formula & space group & system & method & remark & result \\
\hline
wurtzite-derived MgGeN$_{2}$(010) & - & - & G₀W₀@r2SCAN, with the vacuum from r2SCAN & - & E$_{vac}$ − E$_{CBM}$ (G_0W_0) 2.42 eV \\
gamma-TaON(110) & - & - & G₀W₀@r2SCAN, with the vacuum from r2SCAN & - & E$_{vac}$ − E$_{CBM}$ (G_0W_0) 4.01 eV; IP (G0W0, most stable surface) 7.51 eV \\
Na4TeO5 & P-1 & (1-11) surface & G₀W₀@r2SCAN, with the vacuum from r2SCAN & - & E$_{vac}$ − E$_{CBM}$ (G_0W_0) 1.58 eV; IP (G0W0, most stable surface) 6.85 eV \\
ilmenite-type ZnSnO$_{3}$(0001) & - & - & band alignment in G0W0 (on r2SCAN's bands) & - & E$_{vac}$ − E$_{CBM}$ (G_0W_0) 4.60 eV \\
BaCaTi$_{2}$O$_{6}$(100) & No. 38 & - & G₀W₀@r2SCAN, with the vacuum from r2SCAN & from the mean of two faces 2.9 eV apart; about 0.4 eV more on a face of like energy; a learned potential puts a cut that couldn't be used 0.08 J/m² lower & E$_{vac}$ − E$_{CBM}$ (G_0W_0) 1.71 eV; IP (G0W0, most stable surface) 5.79 eV \\
Sr$_{6}$YSc(BO$_{3}$)$_{6}$(3$\bar{2}$$\bar{1}$2) & No. 148 & - & G₀W₀@r2SCAN, with the vacuum from r2SCAN & - & E$_{vac}$ − E$_{CBM}$ (G_0W_0) 0.05 eV; IP (G0W0, most stable surface) 8.11 eV \\
tetragonal SrWO$_{4}$(001) & - & - & band alignment in G0W0 (on r2SCAN's bands) & - & E$_{vac}$ − E$_{CBM}$ (G_0W_0) 1.80 eV \\
Pr2O2Te & I4/mmm & (001) surface & G₀W₀@r2SCAN, with the vacuum from r2SCAN & about 1.8 eV less on a face of like energy; 4f levels left out & E$_{vac}$ − E$_{CBM}$ (G_0W_0) 3.96 eV; IP (G0W0, most stable surface) 7.04 eV \\
BaPbTi2O6 & Amm2 & (010) surface & G₀W₀@r2SCAN, with the vacuum from r2SCAN & a learned potential puts a cut that couldn't be used 0.17 J/m² lower & E$_{vac}$ − E$_{CBM}$ (G_0W_0) 2.86 eV; IP (G0W0, most stable surface) 6.50 eV \\
AlB$_6$BiO$_{18}$Sr$_6$ & No. 148 & (3$\bar{2}$$\bar{1}$2)-oriented surface & G₀W₀@r2SCAN, with the vacuum from r2SCAN & about 0.3 eV less on a face of like energy & E$_{vac}$ − E$_{CBM}$ (G_0W_0) 0.62 eV; IP (G0W0, most stable surface) 7.38 eV \\
scheelite-type BaWO$_{4}$(001) & - & - & band alignment in G0W0 (on r2SCAN's bands) & - & E$_{vac}$ − E$_{CBM}$ (G_0W_0) 1.33 eV \\
Pb$_{2}$TeO$_{5}$(100) & No. 15 & - & G₀W₀@r2SCAN, with the vacuum from r2SCAN & - & E$_{vac}$ − E$_{CBM}$ (G_0W_0) 2.88 eV; IP (G0W0, most stable surface) 6.68 eV \\
ordered In$_{0.5}$Al$_{0.5}$N(100) & No. 33 & - & G₀W₀@r2SCAN, with the vacuum from r2SCAN & - & E$_{vac}$ − E$_{CBM}$ (G_0W_0) 3.75 eV; IP (G0W0, most stable surface) 6.82 eV \\